* gaseous SiClBr, name: bromochlorosilylene: ωB97M-V//ωB97X-D3(BJ) Si 3p share of the extra electron's orbital in the relaxed anion 84 %, Br 4p share of the extra electron's orbital in the relaxed anion 7 %, Cl 3p share of the extra electron's orbital in the relaxed anion 7 %, root-mean-square radius of the extra electron's orbital in the relaxed anion 2.0 Å
* gaseous MoO2Cl2(NMe3)⁺, doublet, in loosely held pieces, cation of: dichlorodioxo(trimethylamine)molybdenum: ωB97X-D3(BJ) shortest Mo-O distance 1.662 Å, shortest Mo-Cl distance 2.219 Å, Mo-N distance 3.976 Å